Simulation summary

Calculations on Ir3Cd7 (Im-3m, cubic) with SevenNet-l3i5 (machine-learned potential) yield a bulk modulus B of 81 GPa.
With DFT-r2SCAN, we obtain for La2PdAl (P4/mmm) (remark: doubtful: it relaxed to a cell whose proportions differ from the given one's by over 8%) a bulk modulus B of 50 GPa.
With DFT (LDA), we obtain for ordered Sc0.25In0.75N (Pm-3m, cubic) a bulk modulus B of 201 GPa.
Calculations on Ca3SeO6 (R-3, rhombohedral) with DFT-PBEsol yield a bulk modulus B of 120 GPa.